Relaxed structures from a DFT study of Sr on Al's site in Ga3AlP4 (P-43m)

They can include metastable forms and reference structures, such as a clean host or a free molecule. Learned potentials proposed many of the starting structures, and made any amorphous part.

A periodic cell (Al5Ga18P24Sr, charge +2, net moment 1 μB), relaxed in DD-RSH-CAM with forces of up to 0.15 eV/Å left:
48
Lattice="-5.4595 -5.4595 5.4595 -5.4595 5.4595 5.4595 -5.4595 0 -10.9189" pbc="T T T"
P -6.815 1.284 -6.828
Ga -8.105 -2.642 -5.481
Al -5.439 -0.018 -5.458
Ga -8.13 2.609 -5.374
P -6.789 -1.328 -4.054
P -9.596 1.343 -4.065
P -4.139 1.377 -4.106
P -9.241 -3.775 -3.723
Ga -2.84 -0.086 -2.779
Ga -13.558 0.019 -2.801
Ga -8.213 0.001 -2.714
Ga -10.974 2.738 -2.738
Ga -5.49 2.717 -2.707
Ga -10.982 -2.663 -2.606
P -6.85 1.359 -1.358
P -6.822 -4.081 -1.308
P -4.114 -1.4 -1.322
P -9.566 -1.314 -1.297
P -12.283 1.336 -1.326
P -9.588 4.053 -1.342
Ga -8.212 -2.726 0.019
Al -5.485 -0.004 -0.047
Ga -8.215 2.7 0.014
Al -10.932 0.012 0.062
P -6.861 -1.311 1.336
P -4.108 1.288 1.346
P -12.295 -1.373 1.378
P -9.573 1.361 1.394
P -6.847 4.077 1.37
Ga -5.438 -2.639 2.647
Ga -2.711 -0.073 2.694
Ga -5.556 2.611 2.671
Ga -13.6 -0.083 2.844
Ga -8.221 0.001 2.757
Ga -10.925 2.714 2.756
P -7.202 -3.767 3.772
P -3.765 3.693 3.762
P -4.112 -1.364 4.112
P -9.639 -1.317 4.103
P -6.859 1.338 4.135
Al -5.449 0.01 5.448
Ga -8.326 -2.659 5.516
Al -10.963 0.005 5.503
Ga -8.181 2.733 5.517
P -6.784 -1.398 6.777
P -9.582 1.333 6.845
P -6.79 4.103 6.788
Sr -10.589 0.286 10.573

A periodic cell (Al5Ga18P24Sr, atomic moments summing to 0.5 μB), relaxed in r2SCAN:
48
Lattice="-5.4595 -5.4595 5.4595 -5.4595 5.4595 5.4595 -5.4595 0 -10.9189" pbc="T T T"
P -6.846 1.312 -6.855
Ga -8.078 -2.677 -5.469
Al -5.447 0.005 -5.518
Ga -8.205 2.695 -5.495
Sr -10.885 -4.889 -5.4
P -6.758 -1.315 -4.087
P -9.562 1.345 -4.102
P -9.12 -3.744 -3.652
Ga -2.823 -0.071 -2.835
Ga -13.643 -0.097 -2.723
Ga -8.193 -0.002 -2.742
Ga -10.955 2.678 -2.728
Ga -5.457 2.712 -2.747
Ga -10.935 -2.672 -2.62
P -4.088 -1.396 -1.362
P -6.83 1.368 -1.39
P -9.56 4.042 -1.366
P -6.78 -4.087 -1.293
P -9.553 -1.302 -1.303
P -12.285 1.301 -1.345
Al -5.448 0.013 -0.059
Ga -8.185 -2.714 0.004
Ga -8.194 2.696 0.005
Al -10.93 0.014 0.067
P -9.594 -4.09 1.288
P -6.819 -1.307 1.312
P -4.092 1.313 1.343
P -12.29 -1.403 1.36
P -9.551 1.36 1.398
P -6.828 4.045 1.361
Ga -5.462 -2.696 2.637
Ga -2.75 -0.1 2.714
Ga -8.183 -0.012 2.745
Ga -10.914 2.719 2.748
Ga -5.435 2.684 2.723
Ga -13.551 -0.086 2.839
P -7.185 -3.829 3.717
P -4.065 4.002 4.048
P -4.128 -1.412 4.127
P -9.619 -1.322 4.088
P -6.822 1.345 4.097
Ga -8.284 -2.699 5.437
Al -10.932 -0.002 5.515
Al -5.465 -0.018 5.464
Ga -8.188 2.688 5.486
P -6.803 -1.42 6.792
P -9.545 1.314 6.85
P -6.872 3.987 6.871
